DFT results

| compound | symmetry | case | theory | result | experimental value |
|---|---|---|---|---|---|
| LiThSbO | P4/nmm | temperature: 300 | r2SCAN meta-GGA | κL along c at 300 K (r2SCAN-BTE) 3.15 W/m·K | - |
| Rb8Ta6O19 | I4/m | temperature: 300 | r2SCAN meta-GGA | κL along c at 300 K (r2SCAN-BTE) 0.62 W/m·K | - |
| InGaS2 | R3m | temperature: 300 | r2SCAN+rVV10 | κL along c at 300 K (r2SCAN-BTE) 1.80 W/m·K | - |
| ordered Hf0.5Ti0.5S3 | Pm | temperature: 300 | r2SCAN+rVV10 | κL along c at 300 K (r2SCAN-BTE) 1.59 W/m·K | - |
| ZnGa2SnP4 | I-4 | temperature: 300 | r2SCAN meta-GGA | κL along c at 300 K (r2SCAN-BTE) 46.76 W/m·K | - |
| CuBe3AlO5 | R3m | temperature: 300 | r2SCAN meta-GGA | κL along c at 300 K (r2SCAN-BTE) 36.48 W/m·K | - |
| rock-salt RaSe | Fm-3m | temperature: 300 | r2SCAN meta-GGA | κL along c at 300 K (r2SCAN-BTE) 4.82 W/m·K | - |
| BeGa2GeN4 | P-42m | temperature: 300 | r2SCAN meta-GGA | κL along c at 300 K (r2SCAN-BTE) 86.65 W/m·K; lattice thermal conductivity enhancement on isotopic purification at 300 K (r2SCAN) 17.9 % | - |
| MgCo2O4 | Fd-3m | temperature: 300 | r2SCAN meta-GGA | κL along c at 300 K (r2SCAN-BTE) 64.16 W/m·K | - |
| ZnO | F-43m | temperature: 300 | r2SCAN meta-GGA | κL along c at 300 K (r2SCAN-BTE) 53.00 W/m·K | ZnO (P63mc): thermal conductivity = 54 W/(m K) (single crystal, along c, 300 K) |
| K3OI | Pm-3m | temperature: 300 | r2SCAN meta-GGA | κL along c at 300 K (r2SCAN-BTE) 0.86 W/m·K | - |
| PdIBr | I-4 | temperature: 300 | r2SCAN meta-GGA | κL along c at 300 K (r2SCAN-BTE) 1.38 W/m·K | - |